First-principles data

ZnGeAs₂ (No. 160); DFT-PBE; density: 5.045 g cm⁻³; mean nearest-neighbour distance: 2.457 Å; lattice parameter a: 4.075 Å; c: 19.76 Å; mean distance between the arsenic site and the 4 closest atoms: 2.495 Å [experiment: ZnGeAs2 (chalcopyrite, I-42d): density 5.32 g/cm³]
karelianite (V₂O₃); DFT-PBE; maximum site-projected spin moment: 0.921 μ_B [experiment: ordered moment 1.2 μB (for V)]
ordered Ga₀.₈Al₀.₂P (No. 82); GFN1-xTB (tight binding); minimum optical phonon frequency ω_min at the Γ point (imaginary modes negative): 99.38 cm-1
ordered Hf₀.₂₅Zr₀.₇₅S₂ (No. 121); SCAN (remark: doubtful: it includes the strain energy of another functional's geometry); formation energy: -1.58 eV per atom